Calculated properties

Formula	Symmetry	Method	Enthalpy of formation [eV per atom]
Mg4Ag3Ga2	C2/m	r²SCAN	-0.13